When a defect pair of substitutional platinum and substitutional tin in silicon (charge +1, spin 1/2, about Cs symmetry, nucleus: Si with 3 Si at 2.33 to 2.36 Å and 1 Sn at 2.55 Å, 6.22 Å from the atom with the most spin) is calculated with PBEsol on HSE06 geometries, the N↑ − N↓ in the atom's Voronoi cell is 0.032 electrons.

When the recoil ejection of HfCl from the surface of aminated monoclinic HfO2(001), with 3.8 bridging NH2 and 3.8 bridging OH per nm², then modified (added HCl: 1.9 per nm²) (kick along the outward normal to the group HfCl as a whole with ligands that it shared with its neighbours, which has 6 Hf-O and 1 Cl-Hf bonds to the surface and whose Hf lies 3.18 Å below the highest atom, 1.06 nm² cell at 0 K, one trajectory after a recoil of 25.11 eV, the departing fragment being the kicked atoms with any ligands that hung on them, less any that have broken away) is calculated with r2SCAN molecular dynamics (remark: may be off, as the trajectory didn't conserve energy well), the μ of the departing fragment within its integration spheres at 11.8 fs is 0.00 μ_B, the μ of the departing fragment within its integration spheres at 22.3 fs is 0.00 μ_B, the μ of the departing fragment within its integration spheres at 35.8 fs is 0.00 μ_B, the μ of the departing fragment within its integration spheres at 49.3 fs is 0.00 μ_B, the μ of the departing fragment within its integration spheres at 64.3 fs is 0.00 μ_B and the μ of the departing fragment within its integration spheres at 82.3 fs is 0.00 μ_B.

When the reaction HCl* + O* → OH* + Cl* on Al/Cu-terminated θ-CuAl2(101) is calculated with r2SCAN+rVV10//rev-vdW-DF2 (remark: the same calculation in rev-vdW-DF2 missed its lab check), the E_TS − E_IS, with the reactants adsorbed separately as the initial state is 0.03 eV.

When a Ga atom (bonded to 5 O; to 4 O without the defect; 2.54 Å from the defect) at interstitial H (charge -1; as a hydroxyl; nearest metals Ga at 2.5 Å, Ga at 2.5 Å, Ga at 2.6 Å, Ga at 3.0 Å and Ga at 3.1 Å) in non-crystalline Ga-Zn oxide of metal composition Ga:Zn = 2:1 is calculated with LAK on r2SCAN geometries (remark: such values missed their lab check; a learned potential made the glass; metals trap two of the electrons; includes a lasting rearrangement of the glass), the ⁷¹Ga QCC (C_Q) is -7.8 MHz.